{"compound": "α-cristobalite SiO2(101) with 4.9 single silanols per nm²", "system": "Si atom (in C2H6NSi; bonded to H, N and C, and to O of the surface) of the adsorbed product of the step O-SiH(NMe2)2* → O-SiH(NMeCH2)* + HNMe2 (earlier: SiH(NMe2)3 binds at O-H and loses NMe2 as HNMe2), coverage 0.61 per nm²", "method": "PBEsol ΔSCF on r2SCAN+rVV10 geometries", "remark": "not checked against measurements; the product may have lower forms", "core-level Si 2p3/2 binding-energy shift (relative to Si bonded to H and 3 N in gaseous SiH(NMe2)3) [eV]": 1.36}